Simulation summary

ωB97M-V/SMD//B3LYP-D4 run on the first intermediate in the aqueous cleavage of the Si-Sb bond of Si(OH)3-SbH2 (a cluster model of antimony-doped silicon) by HF2⁻, 3 further explicit waters, etchant at 1 mol/L, associative path; at this point: adduct finished: Wiberg index of the scissile Si–Sb bond to the leaving group = 0.86, IAO partial charge of the central Si = 1.55 e, leaving-antimony IAO charge = 0.05 e, new-bond Si–F Wiberg index = 0.42
ωB97M-V/SMD//B3LYP-D4 run on first transition state in the aqueous cleavage of the Si-Sb bond of SiH2(OH)-SbH2 (a cluster model of antimony-doped silicon) by water (helped by H3PO4), 3 further explicit waters, etchant at 1 mol/L, direct path with no adduct; at this point: Si-O forms, Si-Sb breaks and H transfer finished: Wiberg index of the scissile Si–Sb bond to the leaving group = 0.44, IAO partial charge of the central Si = 1.20 e, leaving-antimony IAO charge = -0.34 e, Si-O Wiberg bond order (forming bond) = 0.57
ωB97M-V/SMD//B3LYP-D4 run on first intermediate in the aqueous cleavage of the Si-Sb bond of SiH2(OH)-SbH2 (a cluster model of antimony-doped silicon) by NH2O⁻, 3 further explicit waters, etchant at 1 mol/L, associative path; at this point: adduct finished: Wiberg index of the scissile Si–Sb bond to the leaving group = 0.47, IAO partial charge of the central Si = 1.17 e, leaving-antimony IAO charge = -0.35 e